First-principles data

Q: What does r2SCAN+U give for trigonal Mn₂Co₄Cu₃KO₁₂ (space group P321)?
A: The volume per atom is 11.5 Å^3/atom.

Task: estimate the r²SCAN result for monoclinic WZrTeO₈ (space group P2).
Answer: volume per atom 12.6 Å^3/atom

Task: estimate the r²SCAN result for rhombohedral TiBe₂O₄ (space group R3̄).
Answer: ΔHf -3.04 eV/atom

Task: estimate the derived from HSE06, and from the study of self-trapping (r2SCAN, with the carrier's self-interaction removed), with any spin-orbit correction result for hexagonal V₃Ca₅O₁₃ (space group P6̄).
Answer: calculated energy gap, corrected for any spin-orbit coupling, minus the depth of the self-trapped hole (STH) state measured from the VBM 1.66 eV

Q: What does r²SCAN give for monoclinic CdLaB₅O₁₀ (space group P2₁/c)?
A: The shear modulus is 64 GPa and the Young's modulus is 168 GPa.

Task: estimate the r²SCAN result for cubic Pt₂Cu₅PbO₁₂ (space group Pn3̄).
Answer: highest magnetic moment on any atom 0.80 μ_B, saturation magnetization 0.17 T, unsigned degree of spin polarisation at EF 83 % and energy advantage of parallel spin alignment over the best alternative arrangement 34 meV per magnetic atom

Q: What does r²SCAN give for the (001) surface of tetragonal TiThO₄ (space group I4₁/a)?
A: The surface energy σ is 1.06 J/m^2.

Task: estimate the r2SCAN, with faces that a learned potential relaxed and DFT didn't result for Ti7Pt8AlSi8 (space group F-43m).
Answer: nanoparticle formation energy ΔEf at a size of 5 nm, using slab models relaxed only with a machine-learned interatomic potential -0.707 eV/atom

Task: estimate the HSE06+D3 result for LuGeSe3 (space group P-31c).
Answer: volume per atom 25.1 Å^3/atom

Q: What does r²SCAN give for rhombohedral Ta₄Ir₄Sr₇KO₂₄ (space group R3) (remark: the magnetic order is undecided)?
A: The highest magnetic moment on any atom is 0.12 μ_B, the saturation magnetization is 0.02 T, the unsigned degree of spin polarisation at EF is 60 % and the energy advantage of parallel spin alignment over the best alternative arrangement is 3 meV per magnetic atom.

Task: estimate the r²SCAN result for Ru8Al3Ge4Si3 (space group R-3m).
Answer: net spin moment 0.00 μ_B/atom

Task: estimate the r2SCANh result for monoclinic MoW₇Ca₇RaO₃₂ (space group C2).
Answer: volume per atom 13.5 Å^3/atom

Q: What does TASK give for hexagonal PtBaO₃ (space group P6₃/mmc)?
A: The calculated difference between the minimum direct gap and the fundamental gap with the TASK functional is 0.00 eV.

Task: estimate the r2SCAN+rVV10 result for RbF·H2O (space group Cm).
Answer: volume per atom 14.1 Å^3/atom

Q: What does r²SCAN give for the (110) surface of orthorhombic Rb₂BrClF₈ (space group Immm)?
A: The surface energy σ is 0.19 J/m^2.

Task: estimate the r²SCAN result for the (10-10) surface of gamma-MoC (space group P-6m2).
Answer: surface energy σ 3.10 J/m^2

Q: What does HSE06 give for orthorhombic TaY₂LaO₇ (space group Cmcm)?
A: The ΔHf is -3.55 eV/atom.

Q: What does r2SCAN+U give for the (010) surface of monoclinic ScMnSm₂O₆ (space group P2₁/c) (on: anion)?
A: The energy of adsorption Ead of H bound to an anion is -0.80 eV.

Q: What does r2SCAN+rVV10 give for clinopyroxene MgGeO₃?
A: The electron density-of-states effective mass is 0.38 m_0, the hole density-of-states effective mass is 3.11 m_0, the smallest splitting between the lowest and next conduction bands near the conduction band minimum is 2.10 eV, the lightest principal electron mass is 0.37 m_0, the m*e along the heaviest axis is 0.40 m_0 and the energy of the lowest opposite-spin conduction state above the conduction band minimum is 0.00 eV.

Q: What does r²SCAN give for triclinic Nb₆In₅NiO₂₄ (space group P1̄)?
A: The net spin moment is 0.00 μ_B/atom.

Q: What does r²SCAN give for monoclinic SnLa₃CsTe₃ (space group P2₁/m)?
A: The ΔHf is -1.59 eV/atom.

Task: estimate the r²SCAN result for monoclinic BiGd₃O₃ (space group C2/m).
Answer: calculated band-gap energy 0.59 eV

Q: What does the study of doping limits (r2SCAN+rVV10, against HSE06's band edges) give for triclinic Al₃LiNaSbTe₄ (space group P1)?
A: The p-type Fermi-level pinning energy above the valence-band maximum is 0.96 eV, the n-type doping limit below the conduction band minimum is 0.94 eV and the min(n-type doping limit below CBM, p-type doping limit above VBM) is 0.94 eV.

Task: estimate the GGA-PBEsol result for MAB phase AlMo₂B₂ (space group Cmmm).
Answer: shear modulus 144 GPa and Young's modulus 362 GPa